{"compound": "La2Mn2C2N", "space_group": "C2/m", "method": "r2SCAN meta-GGA", "formation energy [eV per atom]": -0.50}
{"compound": "NaPuVF6", "space_group": "P-31c", "method": "r²SCAN+U", "formation energy [eV per atom]": -3.47}
{"compound": "lanthanum(III) selenide (La2Se3)", "space_group": "P-3m1", "method": "r²SCAN+rVV10", "formation energy [eV per atom]": -2.26, "experimental value": "La2Se3 (I-43d): formation enthalpy = -933.5 kJ/mol, or -1.935 eV/atom"}
{"compound": "K2AgCu2Cl6", "space_group": "C2/m", "method": "r²SCAN+rVV10", "formation energy [eV per atom]": -1.26}
{"compound": "SrCuCrS3", "space_group": "Cmcm", "method": "r2SCAN meta-GGA", "formation energy [eV per atom]": -1.29}
{"compound": "Ag3Te2Cl2", "space_group": "C2/m", "method": "r²SCAN+rVV10", "formation energy [eV per atom]": -0.37}
{"compound": "Sr3(SH)4S", "space_group": "P-3m1", "method": "r²SCAN+rVV10", "formation energy [eV per atom]": -1.28}
{"compound": "Y4CoIn3", "space_group": "P4/mmm", "method": "r2SCAN meta-GGA", "formation energy [eV per atom]": -0.51}
{"compound": "LaBi3O4Br4", "space_group": "Amm2", "method": "r²SCAN+rVV10", "formation energy [eV per atom]": -1.80}
{"compound": "KTlGeO4", "space_group": "P21/m", "method": "r2SCAN meta-GGA", "formation energy [eV per atom]": -1.46}
{"compound": "Li4Cu2GaGe", "space_group": "P-4m2", "method": "r2SCAN meta-GGA", "formation energy [eV per atom]": -0.29}
{"compound": "RbCaHgCl5", "space_group": "C2/c", "method": "r²SCAN+rVV10", "formation energy [eV per atom]": -1.93}
{"compound": "CrPd6Cu5", "space_group": "Cmmm", "method": "r2SCAN meta-GGA", "formation energy [eV per atom]": -0.13}
{"compound": "Ag5InSn2", "space_group": "I4/mmm", "method": "r2SCAN meta-GGA", "formation energy [eV per atom]": 0.07}
{"compound": "Ba2MgZnAs4", "space_group": "I-4m2", "method": "r²SCAN+rVV10", "formation energy [eV per atom]": -0.93}
{"compound": "CeAg2TeO6", "space_group": "R-3", "method": "r2SCAN meta-GGA", "formation energy [eV per atom]": -1.59}